When TiAl3-type Pd3In in I4/mmm, #139 (+1% biaxial strain in the (110) plane) is calculated with PET-OMAD-S (machine-learned potential), the lowest optical phonon at the zone centre (negative if imaginary) is 124.4 cm⁻¹.
When Ir2PdAl3 in P4/mmm, #123 is calculated with PET-OMat-S (machine-learned potential), the lowest optical phonon at the zone centre (negative if imaginary) is 76.97 cm⁻¹.
When Mg2HgZn3Te6 in P3m1, #156 is calculated with r²SCAN, the lowest optical phonon at the zone centre (negative if imaginary) is 19.21 cm⁻¹.
We ran r²SCAN on Si2Ge3C in Imm2, #44 (at 10 GPa) and found that its lowest optical phonon at the zone centre (negative if imaginary) is 90.42 cm⁻¹.
When LaAu5 in F-43m, #216 is calculated with GGA-PBEsol, the lowest optical phonon at the zone centre (negative if imaginary) is 34.34 cm⁻¹, the electron-phonon coupling constant λ is 0.487 and the electrons' mean free path at 300 K is 4.438 nm.
When MgRuNiAl in F-43m, #216 is calculated with PET-OMat-S (machine-learned potential), the lowest optical phonon at the zone centre (negative if imaginary) is 186.5 cm⁻¹.
We ran MACE-MPA-0 (machine-learned potential) on BaY2S2Se2 in Cccm, #66 and found that its lowest optical phonon at the zone centre (negative if imaginary) is -50.53 cm⁻¹.
We ran HISS on CrNi in P4/mmm, #123 and found that its lowest optical phonon at the zone centre (negative if imaginary) is 179.9 cm⁻¹.
When PbSnO3 in R-3, #148 (on the lattice of CdSnO3) is calculated with r²SCAN, the lowest optical phonon at the zone centre (negative if imaginary) is 103.8 cm⁻¹.
We ran r²SCAN on Ga3AlP3Sb in Cm and found that its lowest optical phonon at the zone centre (negative if imaginary) is 62.18 cm⁻¹.
When HgB2C8N8 in P-3m1, #164 (-1.5% biaxial strain in the (0001) plane) is calculated with PET-MAD-S 1.6+D3(BJ) (machine-learned potential), the lowest optical phonon at the zone centre (negative if imaginary) is 35.02 cm⁻¹.
When Rb2KTcO4 in I-4 (at 7.5 GPa) is calculated with r²SCAN, the lowest optical phonon at the zone centre (negative if imaginary) is 84.02 cm⁻¹, the mean electronic relative permittivity is 3.371 and the long-wavelength refractive index (mean over directions) is 1.836.